Calculated properties

According to r²SCAN, TiV2Mo6 [C2/m, #12] has an electrons per atom (filled shells, Ti 3d) of 2.8, a band centre from the Fermi level (filled shells, Ti 3d) of -1.64 eV, an electrons per atom (filled shells, V 3d) of 3.8, a band centre from the Fermi level (filled shells, V 3d) of -1.57 eV, an electrons per atom (filled shells, Mo 4d) of 5.3 and a band centre from the Fermi level (filled shells, Mo 4d) of -2.43 eV.

According to r²SCAN shifted to the HSE06 gap, cesium bismuth molybdate [P-3, #147] has an onset of direct absorption at 1 per μm of 4.79 eV, a computed onset above band gap of 0.07 eV, an onset of direct absorption at 10 per μm of 4.79 eV, a direct absorption at 589 nm of 0.00 per μm and an efficiency of an ideal solar cell 0.5 μm thick by direct absorption of 0.0 %.

According to r²SCAN, LaCrZr2N4 [Cmcm, #63] has an electrons per atom (filled shells, Zr 4d) of 2.3, a band centre from the Fermi level (filled shells, Zr 4d) of -3.92 eV, an electrons per atom (filled shells, N 2p) of 4.1 and a band centre from the Fermi level (filled shells, N 2p) of -4.64 eV.

According to r²SCAN+U+rVV10, LiFe2Br6 [C2/c, #15] has an electron density of states mass of 23 m_e, an effective density of conduction states at 300 K of 2.8e+21 per cm³, a distance to the next conduction band of its spin of 0.96 eV, a hole mass of 21 m_e, a hole density of states mass of 12 m_e and an effective density of valence states at 300 K of 1e+21 per cm³.

According to r²SCAN+rVV10, C8H6ClNO [P21/c, #14] has an energy above hull of 254 meV/atom, a cohesive energy of 5.16 eV/atom and a density of 1.58 g/cm³.

According to r²SCAN+rVV10, C12H16CdN2O10 [P-1, #2] has a mean electron effective mass of 6.90 m_e.

At the r²SCAN+rVV10 level, BiInS2 [C2/m, #12] shows a mean Bader charge (Bi) of 0.50 e, a mean Bader charge (In) of 1.44 e and a mean Bader charge (S) of -0.97 e.

According to r²SCAN, KNaPtF6 [P312, #149] has a distance to the next valence band of 0.00 eV.

At the r²SCAN+U level, K4Mg3MnF12 [Im-3m, #229] shows a field gradient Vzz (K) of 0.50 ×10²¹ V/m², a field gradient's asymmetry (K) of 0.00, a quadrupole coupling size (K) of 0.724 MHz, a highest NQR line (K) of 0.362 MHz, a field gradient Vzz (Mg) of -0.76 ×10²¹ V/m² and a field gradient's asymmetry (Mg) of 0.00.

At the r²SCAN level, La3Zn2Ge2 [Immm, #71] shows a plasma frequency of 1.92 eV, a rms Fermi velocity of 2.99 ×10⁵ m/s, a resistivity times mean free path of 45.1 ×10⁻¹⁶ Ω m², a lowest plasma frequency of 0.81 eV, a highest plasma frequency of 2.91 eV and a resistivity times mean free path along best axis of 20.5 ×10⁻¹⁶ Ω m².

At the r²SCAN+rVV10 level, Ta2PtS6 [C2/m, #12] shows an absorption of a small sphere in water (400 to 700 nm) of 6.5 μm²/μm³ and an absorption of a small sphere in water (700 to 1350 nm) of 5.0 μm²/μm³.

At the r²SCAN+rVV10 level, C20H24CoN14O4 [P-1, #2] shows a gap slope with pressure of -10.0 meV/GPa, a computed gap slope with log volume of 0.13 eV, a computed least direct gap slope with log volume of 0.06 eV and a hydrostatic bulk modulus of 13.1 GPa.